crystal	space group	functional	result
rhombohedral polonium	-	r2SCAN+rVV10	absorptive part of the interband relative permittivity at 3 eV 0.04; absorptive part of the interband relative permittivity at 5 eV 0.04
Ag2BaSiTe4	I222	r2SCAN+rVV10	absorptive part of the interband relative permittivity at 0.5 eV 0.41; absorptive part of the interband relative permittivity at 0.75 eV 0.29; absorptive part of the interband relative permittivity at 1 eV 0.29; absorptive part of the interband relative permittivity at 1.25 eV 0.36; absorptive part of the interband relative permittivity at 1.5 eV 0.50; absorptive part of the interband relative permittivity at 2 eV 1.7
Y6As3PSe2	C2/m	DFT (r2SCAN)	absorptive part of the interband relative permittivity at 3 eV 8.2; absorptive part of the interband relative permittivity at 5 eV 8.8
AuBa2Te3	Cmcm	r2SCAN+rVV10	absorptive part of the interband relative permittivity at 3 eV 8.2; absorptive part of the interband relative permittivity at 5 eV 6.8
La2Ru2Ga3	P-1	DFT (r2SCAN)	absorptive part of the interband relative permittivity at 3 eV 16; absorptive part of the interband relative permittivity at 5 eV 8.3
CuNi2B	C2/m	DFT (r2SCAN)	absorptive part of the interband relative permittivity at 3 eV 8.7; absorptive part of the interband relative permittivity at 5 eV 6.4
Re2ScO6	P21/c	DFT (r2SCAN)	absorptive part of the interband relative permittivity at 3 eV 2.6; absorptive part of the interband relative permittivity at 5 eV 5.5
RuNi3Sc2	R-3m	DFT (r2SCAN)	absorptive part of the interband relative permittivity at 0.5 eV 102; absorptive part of the interband relative permittivity at 0.75 eV 75; absorptive part of the interband relative permittivity at 1 eV 47; absorptive part of the interband relative permittivity at 1.25 eV 45; absorptive part of the interband relative permittivity at 1.5 eV 35; absorptive part of the interband relative permittivity at 2 eV 26
Rh2HfSc	P4/mmm	DFT (r2SCAN)	absorptive part of the interband relative permittivity at 0.5 eV 55; absorptive part of the interband relative permittivity at 0.75 eV 26; absorptive part of the interband relative permittivity at 1 eV 14; absorptive part of the interband relative permittivity at 1.25 eV 11; absorptive part of the interband relative permittivity at 1.5 eV 12; absorptive part of the interband relative permittivity at 2 eV 9.4
Al2ZnCuIr2Zr3	Amm2	DFT (r2SCAN)	absorptive part of the interband relative permittivity at 3 eV 15; absorptive part of the interband relative permittivity at 5 eV 10
Ta8Pt	Fmmm	DFT (r2SCAN)	absorptive part of the interband relative permittivity at 0.5 eV 124; absorptive part of the interband relative permittivity at 0.75 eV 75; absorptive part of the interband relative permittivity at 1 eV 52; absorptive part of the interband relative permittivity at 1.25 eV 43; absorptive part of the interband relative permittivity at 1.5 eV 35; absorptive part of the interband relative permittivity at 2 eV 25
PdTa2	Fmmm	DFT (r2SCAN)	absorptive part of the interband relative permittivity at 0.5 eV 59; absorptive part of the interband relative permittivity at 0.75 eV 42; absorptive part of the interband relative permittivity at 1 eV 35; absorptive part of the interband relative permittivity at 1.25 eV 34; absorptive part of the interband relative permittivity at 1.5 eV 34; absorptive part of the interband relative permittivity at 2 eV 27
Ru4Zr5Sc	P4/mmm	DFT (r2SCAN)	absorptive part of the interband relative permittivity at 3 eV 18; absorptive part of the interband relative permittivity at 5 eV 13
GaMg6O8	Fm-3m	DFT (r2SCAN)	absorptive part of the interband relative permittivity at 3 eV 0.12; absorptive part of the interband relative permittivity at 5 eV 0.01
Ru2KP2	I4/mmm	DFT (r2SCAN)	absorptive part of the interband relative permittivity at 3 eV 12; absorptive part of the interband relative permittivity at 5 eV 6.6
SnRu5Zr4	P4/mmm	DFT (r2SCAN)	absorptive part of the interband relative permittivity at 0.5 eV 31; absorptive part of the interband relative permittivity at 0.75 eV 43; absorptive part of the interband relative permittivity at 1 eV 31; absorptive part of the interband relative permittivity at 1.25 eV 27; absorptive part of the interband relative permittivity at 1.5 eV 27; absorptive part of the interband relative permittivity at 2 eV 20